Simulation summary

Formula & Space group & Case & experiment & Functional & Result \\
\hline
BiCs$_4$Sb$_3$ & P2$_1$ & (010) face & - & r²SCAN & surface energy 0.14 J/m2 \\
BaSrV2O6 & P63/mmc & (10-10) surface & - & r²SCAN & surface energy 0.84 J/m2 \\
CdZn7Se8 & F-43m & - & - & phonons at Γ and the response to a field (r2SCAN) & static permittivity, as AMSET was given it 9.6; polar phonon's effective energy 30 meV \\
Ti$_9$AlMg$_2$N$_{12}$ & P2/m & - & - & r²SCAN & width of the hyperbolic range of photon energy 0.00 eV; chroma C* 32; lightness L* 61; redness a* 20; yellowness b* 25; least plasma energy over polarisations 3.36 eV \\
ZnAg$_2$SiTe$_4$ & I$\bar{4}$ & temperature: 300, mass of: Ag, mass: 53.0 & - & Boltzmann equation in r2SCAN+rVV10, with Ag's mass set to 53 & share of the lattice thermal conductivity that is tunnelling between modes at 300 K by the Boltzmann equation in r2SCAN, with one element's mass changed 6.66 %; share of the heat-carrying phonons' scattering that is by four-phonon collisions at 300 K by the Boltzmann equation in r2SCAN, with one element's mass changed 27.5 %; free path beyond which half of the heat is carried at 300 K by the Boltzmann equation in r2SCAN, with one element's mass changed 26.7 nm; lattice thermal conductivity along a at 300 K by the Boltzmann equation in r2SCAN, with one element's mass changed 1.55 W/(m K); lattice thermal conductivity along b at 300 K by the Boltzmann equation in r2SCAN, with one element's mass changed 1.55 W/(m K); lattice thermal conductivity along c at 300 K by the Boltzmann equation in r2SCAN, with one element's mass changed 1.47 W/(m K) \\
pyrochlore Ti$_2$Lu$_2$O$_7$ & Fd$\bar{3}$m & - & density = 7290 kg/m³ & HSE & calculated least direct gap 4.47 eV; calculated band gap with spin-orbit coupling 4.43 eV; density 7.42 g/cm³; energy above competing phases 21 meV/atom \\
Mg4Zr13O30 & P-1 & (120) surface & - & r²SCAN & surface energy 1.15 J/m2 \\
AlS & P6$_3$/mmc & - & - & HSE & calculated least direct gap 3.39 eV; density 2.01 g/cm³; energy above competing phases 1 meV/atom \\
Si$_3$O$_6$I & R$\bar{3}$m & - & - & r2SCAN+rVV10 & calculated band gap 2.05 eV \\
Al$_2$Co$_7$Fe$_2$B$_8$ & I$\bar{4}$m2 & - & - & r²SCAN & magnetic moment 0.25 μB/atom \\
GePN$_3$ & Cc & - & - & r²SCAN & calculated band gap 4.36 eV \\
PtPdS$_2$ & I4$_1$22 & (114) face & - & r²SCAN & surface energy 0.98 J/m2 \\
CsAl3SnSb2 & Ama2 & - & - & r²SCAN & volume 32.5 Å³/atom \\
W$_2$RuTe$_4$ & P$\bar{1}$ & - & - & r2SCAN+rVV10 & magnetic moment 0.00 μB/atom \\
rutile HfO$_2$ & - & - & - & derived from first-order quasi-harmonic phonons in HSE06 (with r2SCAN's k-mesh correction) & mismatch between 5 × 10⁻⁶/K and the mean linear thermal expansion from 300 to 1000 K by HSE06 1.1 10⁻⁶/K \\
NaCl & P6$_3$/mmc & - & NaCl (rock salt, Fm-3m): band gap = 8.75 eV (mostly low-temperature values) & r²SCAN & calculated band gap 5.86 eV \\